Calculated properties

cubic rocksalt (B1) Al₀.₇₅Sc₀.₂₅N with magnesium and hafnium substituting 2.08% and 2.08% of the cations, respectively, stress-free, one quasi-random Al34Sc12HfMgN48 cell by PBEsol (remark: the same calculation in HSE06 missed its lab check) -> calculated energy band gap (counting any defect levels) 1.5 eV
polar orthorhombic (Pca21) HfO2 with Ba on 6.25% of the cation sites and compensating vacancies on 3.12% of the O sites, clamped to the polar phase's (111) plane at +2% biaxial strain, in its own lowest orientation, one quasi-random Hf30Ba2O62 cell by HSE06 on r2SCAN+rVV10 geometries (remark: not checked against measurements) -> calculated energy band gap (counting any defect levels) 5.5 eV
Ga₂SSe₂ quintuple layer of α-In₂Se₃ type (Se-Ga-Se-Ga-S from the top), the polar form is the one with its fourfold metal below, in the reversed form with its fourfold metal above, on the polar form's lattice by PBEsol (remark: not checked against measurements) -> calculated energy band gap 1.2 eV
polar orthorhombic (Pca21) HfO2 with Nd on 6.25% of the cation sites and compensating vacancies on 1.56% of the O sites, (111) film at 0% biaxial strain, one quasi-random Hf30Nd2O63 cell, uniform polarization reversal with oxygen crossing the cation planes, through Pbcm by HSE06 on r2SCAN+rVV10 geometries (remark: 4f levels left out) -> calculated energy band gap (at the transition state) 5.0 eV
layered hexagonal AlN co-doped with 16.7 cat% Ca and 16.7 cat% Zr, held flat, clamped to the wurtzite phase's (0001) plane at -2% biaxial strain, one quasi-random Al32Ca8Zr8N48 cell by HSE06 on r2SCAN+rVV10 geometries (remark: this method missed its lab check) -> calculated energy band gap (counting any defect levels) 2.4 eV
perovskite cell of 8 SrTiO₃ units with 4 of its strontium atoms replaced by lead, one quasi-random cell, stress-free, space group P42mc by HSE06 on r2SCAN+rVV10 geometries (remark: not checked against measurements) -> calculated energy band gap 3.1 eV
monolayer NbOCl₂ in the NbOI₂ structure, at -1% biaxial strain, relaxed from a polar start by HSE06 on r2SCAN+rVV10 geometries (remark: not checked against measurements) -> calculated energy band gap 1.8 eV
Ba₅Zr₄O₁₃ in Ccce by HSE06 on r2SCAN+rVV10 geometries (remark: its symmetry isn't settled) -> calculated energy band gap 4.7 eV
Hf₀.₅Zr₀.₅O₂ (polar orthorhombic Pca2₁) doped with Er on 6.25% of the cation sublattice and charge-balanced by vacancies on 1.56% of O sites, (001) film at -2% biaxial strain, one quasi-random Hf15Zr15Er2O63 cell, uniform polarization reversal with the polar and spacer layers swapping roles by HSE06 on r2SCAN+rVV10 geometries (remark: 4f levels left out) -> calculated energy band gap (at the transition state) 5.2 eV
Ga+Gd co-substituted AlN in the zinc blende structure (cation site fractions: Ga 12.5%, Gd 12.5%), stress-free, one quasi-random Al36Ga6Gd6N48 cell by r2SCAN+rVV10 (remark: the same calculation in HSE06 missed its lab check; 4f levels left out) -> calculated energy band gap (counting any defect levels) 3.4 eV
Ta/N co-substituted polar orthorhombic ZrO₂, Ta at 6.25% of the cation sublattice and N at 3.12% of the anion sublattice, stress-free, one quasi-random Zr30Ta2O62N2 cell, lowest unconstrained path found for polarization reversal in 32 formula units by HSE06 on r2SCAN+rVV10 geometries -> calculated energy band gap (at the transition state) 5.1 eV
La/Nb-codoped HfO₂ in the antipolar Pbca phase, 6.25 cation% La and 6.25 cation% Nb, clamped to the polar phase's (001) plane at -2% biaxial strain, in its own lowest orientation, one quasi-random Hf28La2Nb2O64 cell by HSE06 on r2SCAN+rVV10 geometries (remark: not checked against measurements) -> calculated energy band gap (counting any defect levels) 4.5 eV
B1 MgO with 2 of its Mg atoms replaced by Sc and 1 Mg site left vacant, in 16 formula units, lowest arrangement found, stress-free, space group Fmm2 by HSE06 on r2SCAN+rVV10 geometries (remark: not checked against measurements) -> calculated energy band gap 6.5 eV
antipolar orthorhombic (Pbca) Hf0.5Zr0.5O2 with La on 3.12% of the cation sites, Gd on 3.12% of the cation sites and compensating vacancies on 1.56% of the O sites, stress-free, one quasi-random Hf15Zr15LaGdO63 cell by HSE06 on r2SCAN+rVV10 geometries (remark: not checked against measurements; 4f levels left out) -> calculated energy band gap (counting any defect levels) 5.3 eV
non-polar orthorhombic (Pbcn) HfO2 with Ca on 6.25% of the cation sites and W on 6.25% of the cation sites, stress-free, one quasi-random Hf28Ca2W2O64 cell by r2SCAN (remark: not checked against measurements) -> calculated energy band gap (counting any defect levels) 3.3 eV
Al₂SeTe₂ quintuple layer of α-In₂Se₃ type (Te-Al-Te-Al-Se from the top), relaxed from a polar start, fourfold metal below and sixfold above by HSE06 on r2SCAN+rVV10 geometries (remark: not checked against measurements; another form is lower than the polar one) -> calculated energy band gap 0.8 eV